With r2SCAN, we obtain for Si₂AsN₃ (P2₁, No. 4) (remark: doubtful: the cell and its end members may not have kept one structure) an energy relative to the composition-weighted average of SiN₂ and SiAs₂ in their Pa-3 forms of 324.9 meV atom⁻¹.